{"compound": "antifluorite K2Po", "method": "r2SCAN", "effective mass of electrons [m_e]": 0.27}